1. SrCaSn3 (Cmcm): r²SCAN imaginary dielectric function ε2 (interband only) at 3 eV 13, imaginary dielectric function ε2 (interband only) at 5 eV 5.1
2. Sc2CoZn3 (R-3m, #166): r²SCAN electronic density of states at the Fermi level N(EF) 0.53 per eV per atom
3. AgZn4Ga4 (I4/mmm, #139): r²SCAN imaginary dielectric function ε2 (interband only) at 0.5 eV 142, imaginary dielectric function ε2 (interband only) at 0.75 eV 84, imaginary dielectric function ε2 (interband only) at 1 eV 49, imaginary dielectric function ε2 (interband only) at 1.25 eV 43, imaginary dielectric function ε2 (interband only) at 1.5 eV 31, imaginary dielectric function ε2 (interband only) at 2 eV 22
4. Ni4RhPt5 (P4/mmm): r²SCAN Fermi-level density of states g(EF) in the presence of SOC 1.03 per eV per atom, cohesive energy including spin-orbit coupling 5.03 eV per atom
5. K2H2Se (C2/c, #15): r2SCAN+SOC r2SCAN+SOC band gap 4.00 eV
6. Ag3Zn2 (Fdd2, #43): r²SCAN imaginary dielectric function ε2 (interband only) at 0.5 eV 38, imaginary dielectric function ε2 (interband only) at 0.75 eV 29, imaginary dielectric function ε2 (interband only) at 1 eV 35, imaginary dielectric function ε2 (interband only) at 1.25 eV 45, imaginary dielectric function ε2 (interband only) at 1.5 eV 24, imaginary dielectric function ε2 (interband only) at 2 eV 20
7. YCu3Ti4O12 (Im-3, #204): r2SCAN+U V/N 10.2 Å^3/atom
8. YAgZn4 (P6/mmm, #191): r²SCAN width of the hyperbolic region 0.00 eV, absorptive part ε2 of the interband dielectric function averaged from 800 to 2500 nm 42
9. GdFeCl (P-3m1): r2SCAN+rVV10 shortest Fe–Fe bond length 2.23 Å, nearest-neighbour bond length d(Gd–Cl) 2.81 Å
10. Ba2MgPt2In3 (Cm, #8): r²SCAN (remark: metallic, and in good metals electrons carry most of the heat) B/G ratio 1.91, longitudinal elastic wave velocity (vl) 3.12 km/s, vt 1.73 km/s, Debye-averaged speed of sound 1.93 km/s, Debye temperature TD 192 K, theoretical minimum κL 0.41 W/m·K
11. C14H14ClNO4 (Cc, #9): r2SCAN+rVV10 energy above the convex hull 254 meV per atom, crystal binding energy relative to isolated atoms 4.92 eV per atom, ρ 1.47 g/cc
12. Ce2AtBr5 (Pm, #6): r2SCAN+U magnetic moment per atom 0.25 Bohr magnetons per atom
13. bartelkeite (PbFeGe3O7(OH)2·H2O): r2SCAN+U largest sphere-integrated spin magnetic moment 3.45 μB, altermagnetic stabilisation energy, min E_other − min EAM -2.3 meV per magnetic atom
14. magnesium germanide (P4/nmm, #129): r²SCAN L* value 81, CIE 1976 a* coordinate -2, yellowness (b*) -5, chroma in the CIE L*a*b* colour space 5
15. La3Ni2Rh7 (R-3m, #166): r²SCAN partial DOS of La 5d states at EF per eV and La atom 0.26, partial DOS of La 4f states at EF per eV and La atom 0.049, partial DOS of Ni 3d states at EF per eV and Ni atom 0.96, partial DOS of Rh 4d states at EF per eV and Rh atom 0.84
16. La2Pd4AgSi3 (P-4m2, #115): r²SCAN 5d-projected electron count per La site in the occupied bands 2.1, lanthanum 5d band centre (filled states only, Fermi level at zero) -2.57 eV, 4f-projected electron count per La site in the occupied bands 0.2, lanthanum 4f band centre (filled states only, Fermi level at zero) -2.11 eV, 4d-projected electron count per Pd site in the occupied bands 9.2, palladium 4d band centre (filled states only, Fermi level at zero) -3.65 eV
17. Ba2LaInTe4 (P2/m, #10): r2SCAN+rVV10 shifted to the HSE06 gap calculated absorption onset relative to the band gap 1.20 eV, direct optical absorption onset E_onset at 10 μm⁻¹ 2.57 eV, optical absorption coefficient for vertical transitions at a wavelength of 589 nm 7.6 per μm, ideal solar cell efficiency for a 0.5 μm thick absorber with direct absorption only 4.4 %
18. La5Fe3Ga2 (I213, #199): r²SCAN V/N 24.3 Å^3/atom
19. RaGd2Si3O10 (P21/m, #11): r²SCAN 2p-projected electron count per O site in the occupied bands 5.1, centre of gravity of the occupied O 2p states with respect to the top of the valence band -2.28 eV
20. Sr2MgRh4P3 (P-4m2): r²SCAN electric field gradient (EFG) Vzz at strontium nuclei 3.31 ×10²¹ V/m², Sr-site field-gradient asymmetry parameter 0.31, magnitude of CQ(Sr) 24.4 MHz, highest ν_NQR(Sr) 4.04 MHz, electric field gradient (EFG) Vzz at magnesium nuclei 0.13 ×10²¹ V/m², Mg-site field-gradient asymmetry parameter 0.00
21. Ca2YMgO (P4/mmm): r²SCAN electric field gradient (EFG) Vzz at magnesium nuclei 1.06 ×10²¹ V/m², Mg-site field-gradient asymmetry parameter 0.00, magnitude of CQ(Mg) 5.12 MHz, highest ν_NQR(Mg) 1.53 MHz, electric field gradient (EFG) Vzz at oxygen nuclei -2.14 ×10²¹ V/m², O-site field-gradient asymmetry parameter 0.00
22. La3Pt8Bi (R3m, #160): r²SCAN reflectivity at 450 nm 54 %, reflectivity at 550 nm 53 %, reflectivity at 633 nm 53 %, reflectivity at 650 nm 52 %
23. AgIn5S8 (P-42m): r2SCAN+rVV10 bulk modulus B0 35 GPa
24. BaNdReN4 (P21/m, #11): HSE (remark: 4f levels left out) calculated energy gap 3.15 eV
25. MnPd9Ga2 (P4/mmm, #123): r²SCAN bulk modulus B0 171 GPa
26. CuS2Br (P21/c, #14): r2SCAN+rVV10 shifted to the HSE06 gap long-wavelength refractive index 2.70, electronic dielectric constant 7.27, refractive index at 589 nm 3.55, long-wavelength refractive-index anisotropy 0.784, Δn(589 nm) 1.774, direct optical absorption onset E_onset at 1 μm⁻¹ 1.79 eV
27. Y2InPb3 (Cmmm, #65): r²SCAN 6s-projected electron count per Pb site in the occupied bands 1.6, lead 6s band centre (filled states only, Fermi level at zero) -8.67 eV, 6p-projected electron count per Pb site in the occupied bands 2.6, lead 6p band centre (filled states only, Fermi level at zero) -2.47 eV
28. Cs2KF4 (I4/mmm, #139): HSE largest sphere-integrated F moment magnitude 0.34 μB
29. SrMgPdGe2 (I-4m2, #119): r²SCAN electric field gradient (EFG) Vzz at strontium nuclei 1.61 ×10²¹ V/m², Sr-site field-gradient asymmetry parameter 0.00, magnitude of CQ(Sr) 11.9 MHz, highest ν_NQR(Sr) 1.98 MHz, electric field gradient (EFG) Vzz at magnesium nuclei -0.26 ×10²¹ V/m², Mg-site field-gradient asymmetry parameter 0.00
30. PdAgZn14 (P4/mmm, #123): r²SCAN width of the hyperbolic region 0.00 eV, absorptive part ε2 of the interband dielectric function averaged from 800 to 2500 nm 50
31. Y2TeS2 (P-3m1, #164): r2SCAN+rVV10 energy above the convex hull 17 meV per atom, crystal binding energy relative to isolated atoms 5.63 eV per atom, ρ 4.66 g/cc, formation energy per atom including spin-orbit coupling -2.160 eV per atom
32. CaAu2ZnGa2 (P-3m1, #164): r²SCAN G 23.9 GPa, Young's modulus 64.9 GPa, Poisson coefficient 0.36, ρ 9.10 g/cc, bulk modulus of elasticity 71.3 GPa, universal elastic anisotropy index 1.8